Computed values

PBEsol predicts that an isolated Ti adatom on W(110) under 1.5% biaxial compressive strain (remark: the same calculation in r2SCAN+rVV10 missed its lab check on metal adatoms) has an Ead, free-atom reference (negative for exothermic adsorption) of -5.856 eV. r²SCAN+rVV10 gives a single Bi adatom on the Ni(100) surface (remark: this method missed its lab check on metal adatoms) an Ead, free-atom reference (negative for exothermic adsorption) of -4.300 eV. r²SCAN+rVV10 gives a single Mn adatom on bare CoSi2(111), ending in a Si-Co-Si trilayer (remark: this method missed its lab check on metal adatoms) an Ead, free-atom reference (negative for exothermic adsorption) of -4.554 eV. PBEsol predicts that an isolated Pt adatom on Cu(110) under 1.5% biaxial compressive strain (remark: the same calculation in r2SCAN+rVV10 missed its lab check on metal adatoms) has an Ead, free-atom reference (negative for exothermic adsorption) of -6.030 eV.